DFT results

We ran G0W0 with the Bethe-Salpeter equation (from r²SCAN) on Y4Al4O11 (yttrium aluminum oxide) [P1, No. 1] and found that its G0W0-BSE energy of the first direct exciton is 3.34 eV and its calculated excitonic binding energy entering the optical bandgap is 0.42 eV.

We ran r2SCAN meta-GGA on Zn15IrO12S4 [Cm, No. 8] and found that its calculated VBM–CBM gap is 0.66 eV.